First-principles data

- NbTiCP in #186: r²SCAN Ti 3d projected DOS at the Fermi level (states/eV per Ti atom) 0.32, Nb 4d projected DOS at the Fermi level (states/eV per Nb atom) 0.36, C 2p projected DOS at the Fermi level (states/eV per C atom) 0.034, P 3p projected DOS at the Fermi level (states/eV per P atom) 0.048
- InAg3La3 in #12: r²SCAN La 5d projected DOS at the Fermi level (states/eV per La atom) 1.41, La 4f projected DOS at the Fermi level (states/eV per La atom) 0.14, Ag 4d projected DOS at the Fermi level (states/eV per Ag atom) 0.062, In 5s projected DOS at the Fermi level (states/eV per In atom) 0.049, In 5p projected DOS at the Fermi level (states/eV per In atom) 1.11
- SrRuP in P4/nmm: r2SCAN+rVV10 Sr 4d projected DOS at the Fermi level (states/eV per Sr atom) 0.62, Ru 4d projected DOS at the Fermi level (states/eV per Ru atom) 0.62, P 3p projected DOS at the Fermi level (states/eV per P atom) 0.20
- Pt12TaMg3 in #123: r²SCAN Ta 5d projected DOS at the Fermi level (states/eV per Ta atom) 0.29, Pt 5d projected DOS at the Fermi level (states/eV per Pt atom) 0.78